Simulation summary

Mn at the Σ7 symmetric tilt grain boundary with [0001] tilt axis and (21-30) boundary plane in hcp Ru, site of lowest segregation energy, one solute atom per 0.61 nm² by r2SCAN -> nearest Ru neighbour distance from the Mn solute 2.66 Å, Bader charge of the manganese solute 0.82 e, magnetic moment of the Mn solute (Hirshfeld) 3.91 Bohr magnetons, Voronoi volume of the Mn solute 17.0 Å3